First-principles data

- α-cristobalite SiO2(101) with 4.9 single Si-OH groups per nm², reaction O-BCl2* + H2O + H2O → O-BCl(OH)* + HCl + H2O (co-reactant's ligand exchange; following O-H* + BCl3 → O-BCl2* + HCl; the grafted B is bonded to one O of the surface), 1.63 nm² surface cell: ωB97M-V//r2SCAN+rVV10 (remark: not checked against measurements) co-adsorption energy of both molecules before reaction (negative if bound) -1.59 eV, reaction energy (from the separated reactants to the separated products) -0.52 eV, reaction energy (from the separated reactants to the separated products, at the best site found) -0.65 eV, reaction energy (from the separated reactants to the adsorbed products, before desorption) -1.38 eV, desorption energy of both gaseous products 0.86 eV
- Si(111), with one H on each top Si atom, etch step (*Si)3SiH + H2O(g) + H2O(g) → (*Si)3Si(OH) + H2(g) + H2O(g) (H2O replacing H, with a second H2O as the proton's relay), 1.15 nm² cell: HSE06-D3(BJ)//r2SCAN+rVV10 (remark: not checked against measurements) co-adsorption energy of both molecules before reaction (negative if bound) -0.46 eV, reaction energy (from the separated reactants to the separated products) -0.47 eV, reaction energy (from the separated reactants to the adsorbed products, before desorption) -0.81 eV, desorption energy of both gaseous products 0.34 eV